Computed values

ruthenocene (RuCp2) on the adsorbate-free Pt(111) surface, not dissociated, surface concentration 0.94E14 cm-2
functional: r2SCAN+rVV10
remark: the program warned about an electronic state; partly dissociated, with a bond stretched by over 18%
shortest interfacial Ru-Pt bond, adsorbate Ru to substrate Pt: 2.50 Å
shortest interfacial C-Pt bond, adsorbate C to substrate Pt: 2.07 Å
largest-magnitude change in Ru-C bond length on adsorption (signed): 2.369 Å
largest change in C–C bond distance upon adsorption: 0.088 Å
largest-magnitude change in C-H bond length on adsorption (signed): 0.019 Å